First-principles data

r2SCAN-D4/SMD//B3LYP-D4 gives the aqueous cleavage of the Mo-O bond of MoO2(OH)-OMoO2OH (a cluster model of MoO3) by acetic acid (3 further explicit waters, etchant at 1 mol/L, a path on which the metal first binds the new group) (remark: this method missed its lab check; the change with temperature is unreliable; rough, as its top isn't a saddle; B3LYP-D4 and ωB97M-V disagree, so the saddle may be misplaced; the metal has fewer neighbors than in many solids, so may react far more easily than its film; the metal may hold too few waters; ωB97M-V's barriers on metals are below measured ones; forms with a further bridge, which can be much lower, were left out) a log10 of the reaction rate per bond in 1/s from the Eyring equation at 80 °C with 1 M etchant of 6.0.

LC-ωPBE-D3(BJ)/SMD//B3LYP-D4 gives the aqueous cleavage of the Si-O bond of Si(OH)3-OB(OH)3⁻ (a cluster model of borosilicate glass) by F⁻ (plus 3 explicit H2O, etchant conc. 1 M, proceeding associatively) (remark: this method missed its lab check; the change with temperature is unreliable; continuum solvation is poor at so high a charge) a log10 of the reaction rate per bond in 1/s from the Eyring equation at 80 °C with 1 M etchant of -2.6.

PBE0-D3(BJ)/SMD//B3LYP-D4 gives F⁻-mediated splitting of YCl₂(H₂O)-OY(OH)₂(H₂O) (Y₂O₃ model cluster) at its Y–O bond under aqueous conditions (3 extra explicit H2O, [etchant] = 1 M, incoming ligand coordinates to the metal first) (remark: this method missed its lab check; the change with temperature is unreliable; the metal has fewer neighbors than in many solids, so may react far more easily than its film; the metal may hold too few waters; ωB97M-V's barriers on metals are below measured ones; forms with a further bridge, which can be much lower, were left out) a log10 of the reaction rate per bond in 1/s from the Eyring equation at 80 °C with 1 M etchant of 6.6.

PBE0-D3(BJ)/SMD//B3LYP-D4 gives aqueous Sn–N bond cleavage by H2O in Sn(OH)₃-NHSn(OH)₃ (oxidized Sn nitride surface cluster) (hydrolytic cleavage in neat water with 3 additional explicit waters) (remark: this method missed its lab check; the change with temperature is unreliable; the metal has fewer neighbors than in many solids, so may react far more easily than its film; the metal may hold too few waters; ωB97M-V's barriers on metals are below measured ones; forms with a further bridge, which can be much lower, were left out) a decadic logarithm of the Eyring–Polanyi rate per bond in s⁻¹ at 80 °C in neat water of 5.3 and a decadic logarithm of the Eyring–Polanyi rate per bond in s⁻¹ at 160 °C in neat water of 6.8.